At the SevenNet-l3i5 (machine-learned potential) level, the (110) surface of TaNiSi (F-43m) (4.0 Å film) shows a surface energy σ of 1.93 J m-2.
At the PET-OMat-S (machine-learned potential) level, the ordered Sc₀.₇₅In₀.₂₅N (010) surface (C2/m) (6.5 Å slab) shows a surface energy σ of 2.10 J m-2.
At the SevenNet-l3i5 (machine-learned potential) level, the AlGa₂PAs₂ (010) surface (Cm) (7.9 Å slab) shows a surface energy σ of 0.66 J m-2.
At the PBEsol level, the ordered PbS₀.₈Se₀.₂ (112̄0) surface (R3̄m) (4.2 Å slab) shows a surface energy σ of 0.27 J m-2.